crystal  symmetry  method  magnetic moment [μB/atom]
MnAl15Sb12As4  R3m  r²SCAN+rVV10  0.13
monoclinic CoAl$_3$  C2/m, monoclinic  DFT (r2SCAN)  0.00
tetragonal Sc$_4$Ge$_2$C  I4/mmm, tetragonal  DFT (r2SCAN)  0.00
triclinic Ag$_{13}$Zn$_2$  P-1, triclinic  DFT (r2SCAN)  0.00
orthorhombic MnGe$_2$Se$_4$  Ama2, orthorhombic  DFT (r2SCAN)  0.00
tetragonal Ga$_2$BiSb  I-42d, tetragonal  DFT (PBEsol)  0.00
Cu2GeTeS2  Imm2  r²SCANh  0.00
orthorhombic MnSI  Pmmn, orthorhombic  r²SCAN+rVV10  1.33
cubic MgZn$_3$S$_4$  P-43m, cubic  DFT (r2SCAN)  0.00
YPtIn5  P4/mmm  DFT (r2SCAN)  0.00
orthorhombic Fe$_2$NiB  Pnma, orthorhombic  DFT (r2SCAN)  1.30
columbite-type ZnV$_2$O$_6$  -  r²SCAN+rVV10  0.00